DFT results

Zn adatom on a free-standing 1H-WS2 monolayer with a nearest-neighbour S divacancy in the top layer / HSE06+rVV10 on r²SCAN+rVV10 geometries (remark: not checked against measurements; assumes that the spin changes freely) / barrier to pass through the sheet from where it lands (from above): 4.11 eV / barrier to pass through the sheet from where it lands (from below): 3.48 eV
wurtzite-type GaN with magnesium substituted on 16.7% and tantalum on 8.33% of the cation sites, stress-free, one quasi-random Ga36Mg8Ta4N48 cell, single domain / GGA-PBEsol (remark: not checked against measurements) / elastic constant C11: 290 GPa / elastic constant C12: 121 GPa / elastic constant C13: 98 GPa / elastic constant C33: 293 GPa / elastic constant C44: 77 GPa
single Cu adatom on Ru(0001) with Pd in a quarter of its top layer / r²SCAN+rVV10 (remark: this method missed its lab check on metal adatoms; the added element's arrangement is assumed) / adsorption energy from the free atom (negative if bound): -3.591 eV
amorphous InGaZnO4 with a low mass density of 5.24 g cm⁻³, O atom (bonded to 2 In and 1 Ga; 3.45 Å from the defect) at interstitial H (charge -1; as H on metal; nearest metals Zn at 1.8 Å, In at 1.9 Å, Zn at 2.7 Å, Ga at 2.7 Å and In at 2.8 Å) / LAK on r²SCAN geometries (remark: such values missed their lab check; a learned potential made the glass; usually not the lowest form at this charge; includes a lasting rearrangement of the glass) / quadrupole coupling C_Q of ¹⁷O: 5.11 MHz
diamond cubic silicon, Sn_Si–Zn_Si pair, charge -1, spin 1/2, about C3v symmetry, nucleus: Sn with 3 Si at 2.53 to 2.54 Å and 1 Zn at 2.66 Å, part of the defect and with the most spin / r²SCAN on HSE06 geometries / net spin on the atom (in its Voronoi cell): 0.283 electrons
an isolated pair of neutral Pd and Bi atoms, lowest electronic state found, relative to the separate atoms / scalar-relativistic r²SCAN (remark: not checked against measurements; lacks spin-orbit coupling, which matters here) / interaction energy (1.2 Å apart): 137.6 eV / interaction energy (1.3 Å apart): 88.75 eV / interaction energy (1.4 Å apart): 56.61 eV / interaction energy (1.5 Å apart): 35.78 eV / interaction energy (1.6 Å apart): 22.22 eV / interaction energy (1.8 Å apart): 7.426 eV
La4Sb3 [I-43d], r2SCAN structure / HSE06 + Boltzmann transport with a constant mean free path (remark: the same calculation in r2SCAN missed its lab check; without dispersion, so weakly bound layers or chains may lie too far apart; the mean Hall coefficient's sign depends on the scattering that is assumed) / ordinary weak-field Hall coefficient at 295 K (negative if electron-like): -2.49 ×10⁻¹⁰ m³/C
a single Bi adatom on Ag(111) / RPBE (remark: the same calculation in r2SCAN+rVV10 missed its lab check on barriers) / hopping diffusion barrier in the easiest direction: 0.045 eV
the gas-phase dissociation Ge(allyl)Cl3⁺ → GeCl3⁺ + allyl / ωB97M-V//ωB97X-D3(BJ) (remark: not checked against measurements) / dissociation energy at 0 K: 1.89 eV
the gas-phase dissociation Mo(EtCp)(CO)2 → Mo(CO)2 + EtCp / PBE0-D3(BJ)//ωB97X-D3(BJ) (remark: not checked against measurements; a ground state's spin is unsure) / bond dissociation energy at 0 K: 4.31 eV
tungsten [Im-3m], under a constant hydrostatic tension of 2 GPa, in tension along [111], other stresses relaxed, stress and strain counted from the hydrostatic state / GGA-PBEsol / true tensile stress (at 1% tensile strain): 3.59 GPa / true tensile stress (at 2.5% tensile strain): 8.39 GPa / true tensile stress (at 5% tensile strain): 15.4 GPa / true tensile stress (at 7.5% tensile strain): 21.1 GPa / true tensile stress (at 10% tensile strain): 25.2 GPa / true tensile stress (at 12.5% tensile strain): 28.9 GPa
amorphous MoO3 with 4.1 × 10¹⁴ OH/cm² (model of Mo native oxide), MoO2Cl2 adsorbed on a full inhibitor layer of 3-hexyne (bound by hexyne + H* → C6H11*; 2.7 per nm²), 1.46 nm² cell, gas at 10 Pa / transition-state theory on rev-vdW-DF2//r²SCAN+rVV10 (remark: not checked against measurements; one patch of a glass that a learned potential made; with estimated vibrations) / log10 of the equilibrium fractional coverage by the intact molecule, ignoring reactions (400 °C): -10.1
wurtzite AlN with Y on 8.33% of the cation sites, with the dopants filling adjacent basal planes in turn, stress-free, Al44Y4N48 cell / GGA-PBEsol (remark: the same calculation in r2SCAN+rVV10 missed its lab check) / electromechanical coupling kt²: 8.6 %
a-In-Ga-O (cation ratio In:Ga = 1:2), O atom (bonded to 2 In and 2 Ga; 2.51 Å from the defect) at interstitial H (charge +1; as a hydroxyl; nearest metals Ga at 2.3 Å, In at 2.5 Å, In at 2.5 Å, Ga at 2.7 Å and Ga at 2.9 Å) / r²SCAN (remark: such values missed their lab check; a learned potential made the glass) / quadrupole coupling C_Q of ¹⁷O: -3.26 MHz / field-gradient asymmetry η: 0.54
PF3* dissociation to PF2* + F* on the NiSi(111) surface exposing both Ni and Si / rev-vdW-DF2 (remark: this method missed its lab check) / activation barrier from the adsorbed reactant: 0.68 eV / energy of the transition state relative to the gas-phase reactant: -0.16 eV
ALD surface step MoO2Cl2* + Zn* → MoO2Cl* + ZnCl* on Mo(110) with 14.3 nm⁻² of preadsorbed Zn, 1.12 nm² cell / RPBE//rev-vdW-DF2 (remark: the barrier may be too low, as DFT didn't follow the whole path; DFT didn't follow the whole path) / activation barrier from the separately adsorbed reactants: 0.11 eV
the reaction CHOH* → HCO* + H* on Si-terminated PtSi(011) (axes b < a < c) / rev-vdW-DF2 (remark: this method missed its lab check) / activation barrier from the adsorbed reactant: 0.40 eV
Os (hcp) bicrystal with a (11-24) symmetric tilt boundary, rotation axis [1-100] / r²SCAN (remark: not checked against measurements) / work of separation: 5.92 J/m²
H atom elimination from SiHFBr2 upon gas-phase electron capture to leave the SiFBr2⁻ anion / PBE0-D3(BJ)//ωB97X-D3(BJ) (remark: not checked against measurements) / thermochemical threshold energy at 0 K: 0.82 eV
Ge-substituted 3C-SiC (F-43m, 0.926% of the C sublattice, dopant concentration 4.5×10²⁰ cm⁻³), periodic array of neutral dopants, at the undoped r2SCAN lattice, no spin-orbit coupling / r²SCAN (remark: not checked against measurements) / shift on doping of the lowest level into which the conduction band edge splits: -0.061 eV / spectral weight of the lowest level into which the conduction band edge splits: 33 % / shift on doping of the second-lowest level into which the conduction band edge splits: 0.019 eV / spectral weight of the second-lowest level into which the conduction band edge splits: 66 %
breakup of surface-bound SiBr2 into surface-bound SiBr and Br fragments on (021)-oriented, Si-terminated C49 TiSi2 (crystal axes chosen so that a < c < b) / RPBE//rev-vdW-DF2 (remark: the surface itself rearranges) / activation barrier from the adsorbed reactant: 0.47 eV / energy of the transition state relative to the gas-phase reactant: -0.99 eV
F⁻-induced Si–C bond scission in SiF3–CH3 (low-k SiCOH cluster model) in aqueous solution, 3 further explicit waters, etchant at 1 mol/L, associative path / LC-ωPBE-D3(BJ)/SMD//B3LYP-D4 (remark: this method missed its lab check) / Gibbs energy barrier at 25 °C (largest rise from the reactants or any minimum reached first, even off the path): 128.9 kJ/mol / log10 of the Eyring rate per bond in s⁻¹ (25 °C, 1 mol/L of etchant): -9.8
pristine RuAl(110), surface Ru atom (bonded to 6 Al and 4 Ru, and to Cl of the adsorbate; 0.1 Å above the adsorbate-free surface's top heavy atom; one of 3 alike) beside reacted TaCl5 (split into Cl4Ta (on Al and Ru) and Cl (on Al and Ru)), coverage 1.00 per nm² / r²SCAN on r²SCAN+rVV10 geometries (remark: other products may be lower) / Bader charge of Ru (ground state): -1.44 e / Bader charge of Ru (with the core hole, counting its charge): -1.32 e / range of the initial-state Ru 3d5/2 shifts over the like atoms (highest less lowest): 0.20 eV
dried amorphous SiO2, with strained, exposed Si and 1.4 free OH per nm², C atom (bonded to H and 2 O) of intact adsorbed HCOOH, coverage 0.69 per nm² / r²SCAN ΔSCF on r²SCAN+rVV10 geometries (remark: not checked against measurements; one small patch, and a learned potential made the glass; the surface is metastable, as it has a lower form; at best metastable, as a reacted form is lower) / initial-state part of the C 1s shift (relative to C bonded to H and 2 O in gaseous HCOOH): 2.92 eV
CH3C(CH)CH2* dissociation to CH2C(CH)CH2* + H* on the IrAl(110) surface exposing both Al and Ir / rev-vdW-DF2 / C-H distance in the transition state (breaking bond): 1.60 Å / magnitude of the transition state's imaginary frequency (rigid slab): 841 cm-1 / net Bader charge on the adsorbate in the transition state: -0.70 e / zero-point correction to the forward barrier: -0.18 eV
ionizing electron–Al(CF3)Cl collision producing AlCl + CF3⁺ + 2e in the gas phase / r²SCAN-D4//ωB97X-D3(BJ) (remark: not checked against measurements) / thermochemical threshold energy at 0 K: 10.52 eV
pair of neutral H and Hf atoms in vacuum, lowest electronic state found, relative to the separate atoms / scalar-relativistic ωB97M-V (remark: not checked against measurements; lacks spin-orbit coupling, which matters here) / interaction energy (0.45 Å apart): 171.5 eV / interaction energy (0.5 Å apart): 126.5 eV / interaction energy (0.6 Å apart): 71.19 eV / interaction energy (0.7 Å apart): 41.61 eV / interaction energy (0.8 Å apart): 24.93 eV / interaction energy (0.9 Å apart): 14.97 eV
reaction Mo(N(CH3)2)3* → Mo(N(CH3)2)2* + N(CH3)2* on Mo/N-terminated β-Mo2N(001) / optB88-vdW//rev-vdW-DF2 (remark: the same calculation in rev-vdW-DF2 missed its lab check; the program warned about an electronic state) / activation barrier from the adsorbed reactant: 0.88 eV
loss of one Br atom from adsorbed AlBr3 to the surface, forming AlBr2* and Br*, on Al-terminated Al3Ta(110) / r²SCAN+rVV10//rev-vdW-DF2 (remark: the same calculation in rev-vdW-DF2 missed its lab check) / activation barrier from the adsorbed reactant: 0.46 eV / energy of the transition state relative to the gas-phase reactant: -2.08 eV
pair of neutral Be and K atoms in vacuum, lowest electronic state found, relative to the separate atoms / scalar-relativistic ωB97M-V (remark: not checked against measurements) / interaction energy (2.2 Å apart): 1.412 eV / interaction energy (2.4 Å apart): 0.894 eV / interaction energy (2.6 Å apart): 0.443 eV / interaction energy (2.8 Å apart): 0.161 eV / interaction energy (3 Å apart): 0.008 eV
amorphous In-Ga-Zn-O (In:Ga:Zn = 5:1:6), Zn atom (bonded to 4 O; 3.57 Å from the defect) at an O vacancy holding two H (charge +2; as one H on metal and a hydroxyl; the missing O was bonded to 2 In and 1 Ga; nearest metals Ga at 1.7 Å, In at 2.1 Å, Zn at 3.2 Å, In at 3.3 Å and Zn at 3.4 Å) / r²SCAN (remark: not checked against measurements; a learned potential made the glass; without the cell's charged background, about 0.2 eV higher per unit of positive charge; with the core hole its sign may differ) / initial-state Zn 1s binding-energy shift (relative to its element's mean in the defect-free film): 0.27 eV / initial-state Zn 1s binding-energy shift (relative to the same atom without the defect): 0.00 eV
gas-phase dissociation InMe2(O2CH) → InMe2 + O2CH / B2GP-PLYP-D3(BJ)//ωB97X-D3(BJ) (remark: not checked against measurements) / bond dissociation energy at 0 K: 4.82 eV